crystal	symmetry	case	functional	remark	result
ordered In0.5Ga0.5Se	P3m1, trigonal	pressure: 0.5 GPa	DD-PBE0	-	calculated smallest direct gap 1.273 eV
CoCuAl2	P4/mmm, tetragonal	-	PET-OMat-S (machine-learned potential)	-	energy of formation -0.39 eV/atom
BaAuGe3	I4mm, tetragonal	-	SevenNet-l3i5 (machine-learned potential)	-	bulk modulus 58 GPa
Sn5Si2C	P3m1	at 2 GPa	optB86b-vdW	-	density of states within about 0.2 eV of the Fermi level 0.270 states/eV per atom
Sn2BiSbS5	R3m, rhombohedral	-	r2SCAN+rVV10	-	lowest optical phonon at the zone centre (negative if imaginary) 26.12 cm⁻¹
V3HfCN3	I4mm, tetragonal	-	r2SCAN	-	density 8.333 g/cm³; mean distance to the nearest neighbour 2.079 Å; lattice constant a 4.236 Å; lattice constant c 8.559 Å; mean distance from the V site to its 6 nearest neighbours 2.120 Å
TaPd	P4/nmm	-	LDA	-	volume 15.7 Å³/atom
Rb2SiSe3	P-1, triclinic	-	MACE-MPA-0 (machine-learned potential)	doubtful	elastic Debye temperature 124.7 K
InAl3Sb2P2	P3m1	-	DD-RSH-CAM	-	calculated smallest direct gap 0.796 eV
ZrZnAg2	I-4m2, tetragonal	-	PBEsol	without LO-TO splitting	top optical phonon 200 cm-1
Cs2ZnF5	P4/mmm	+2% biaxial strain in the (001) plane, other dimensions held	PBEsol	without LO-TO splitting	top optical phonon 448 cm-1
Co4Si	I4/m, tetragonal	uniaxially strained by -1.5% along [001], zero transverse strain	MACE-MPA-0 (machine-learned potential)	without LO-TO splitting	top optical phonon 277 cm-1
Y6P3TeS2	C2/m, monoclinic	-	PET-OMAD-S (machine-learned potential)	-	energy of formation -1.84 eV/atom
TaRu5Si4	P4/mmm, tetragonal	biaxially strained by +1.5% in the (110) plane, cell otherwise fixed	r2SCAN	without LO-TO splitting	top optical phonon 437 cm-1
ordered YTe0.5S0.5	R-3m, rhombohedral	-	r2SCAN	-	phonon-limited resistivity at 300 K 62.9 μΩ cm
Y2C3N6	C2/m, monoclinic	-1.5% (001) biaxial strain	r2SCAN	-	energy relative to the unstrained cell 3.200 meV/atom; mean in-plane stress, positive in tension -2.747 GPa
Ba2Sr2As2O	I4/mmm	-	SevenNet-0 (machine-learned potential)	-	energy of formation -1.66 eV/atom
Cr4Ru	I4/m, tetragonal	+1% (001) biaxial strain	PET-OMAD-S (machine-learned potential)	without LO-TO splitting	top optical phonon 294 cm-1
CdZn6S7	R3m, rhombohedral	-	DD-RSH-CAM	-	calculated band gap 3.32 eV
GaAl2Sb3	I-4m2, tetragonal	-	sX-LDA	-	volume 27.9 Å³/atom
Ba2Mn2FeCoP4	C222	at 9 GPa	PBEsol	-	calculated band gap 0.00 eV
Rb5CuO2Te	P4/mmm, tetragonal	-	PBEsol	doubtful	mean electronic relative permittivity 3.542; long-wavelength refractive index (mean over directions) 1.882
ordered Ba0.5Ca0.5Cu2In	Pmm2, orthorhombic	-	PBEsol	-	energy of formation -0.16 eV/atom
TaPt	P4/mmm, tetragonal	-	PBEsol	-	phonon-limited resistivity at 300 K 9.9 μΩ cm
SrH2PbO2Cl2	Cm	-	PBEsol+D3(BJ)	-	energy of formation -1.94 eV/atom
TaMoW2	Fm-3m	-	r2SCAN	-	density 16.41 g/cm³; mean distance to the nearest neighbour 2.767 Å; lattice constant a 6.390 Å; mean distance from the Mo site to its 8 nearest neighbours 2.767 Å
Si7C	Pmm2, orthorhombic	-	HSE06	-	energy of formation 0.15 eV/atom
BaCuAs2	Cmcm, orthorhombic	-1% (001) biaxial strain	PET-MAD-S 1.6 (machine-learned potential)	-	volume 22.4 Å³/atom
Mg3ZrPt4	Im-3m, cubic	-	HSE06	doubtful: it includes the strain energy of another functional's geometry	energy of formation -0.97 eV/atom
Y2InN	R-3m	-	r2SCAN	-	density of states within about 0.2 eV of the Fermi level 0.499 states/eV per atom; mean Fermi velocity 4.901 10⁵ m/s; Drude plasma energy (mean over directions) 4.132 eV; Drude plasma energy (in the basal plane) 4.619 eV; Drude plasma energy (along c) 2.923 eV; resistivity times mean free path, ρλ (mean over directions) 15.60 10⁻¹⁶ Ω m²
ordered Cd0.2Mg0.8S0.4Te0.6	Cm, monoclinic	-	r2SCAN+rVV10	doubtful	hole mass (harmonic mean over directions) 0.656 m_e
ScPtPd2	P4/mmm	-	mBEEF	-	volume 15.5 Å³/atom